the gas-phase ion-pair formation e⁻ + Ir(EtCp)(C2H4)2 → Ir(EtCp)(C2H4)⁻ + C2H4⁺ + e⁻ by r2SCAN-D4//ωB97X-D3(BJ) (remark: not checked against measurements) => E$_{th}$ (thermochemical, 0 K) 11.46 eV
Pca2_1 ZrO$_2$:(Gd,Sc) with 3.12% Gd and 3.12% Sc on the cation sublattice and 1.56% charge-compensating V_O on the O sublattice, unstressed, one Zr$_{30}$GdScO$_{63}$ SQS, uniform polarization inversion, SA-type oxygen displacement across the cation planes, Pbcm structure on the path by r2SCAN+rVV10 => average anion displacement relative to the cations 0.713 Å, path-averaged dynamical charge of the anion -2.01 e
adsorbed Al(Me-amd)(CH$_3$)$_2$ on Al$_3$Sc(111) with Al/Sc termination, Me-amd: N,N'-dimethylacetamidinate by rev-vdW-DF2 => max. C-N bond length (adsorbate) 1.48 Å, internal C-C bond length of the adsorbate 1.50 Å
a-HfO$_2$ slab with 6.7 surface OH per nm², reaction O-H* + Hf(NMe2)4 → O-Hf(NMe2)3* + HNMe2 (Hf(NMe2)4 = tetrakis(dimethylamido)hafnium) at a full inhibitor layer of chlorotrimethylsilane (bound by SiMe3Cl + H* → SiC3H9* + HCl; 2.5 per nm²), less one molecule per cell,, cell footprint 1.19 nm², gas pressure set to 10 Pa by transition-state theory on rev-vdW-DF2//r2SCAN+rVV10 (remark: not checked against measurements; from a constrained structure, not a true saddle; one patch of a glass that a learned potential made; with estimated vibrations) => Arrhenius activation energy of the reaction from the adsorbed state at 250 °C 0.30 eV, base-10 logarithm of the unimolecular rate constant from the adsorbed state in s⁻¹ at 250 °C 7.0, common logarithm of the rate coefficient for the reverse process (per second) at 250 °C 11.3, decadic logarithm of the reaction probability per incident molecule at 250 °C -4.3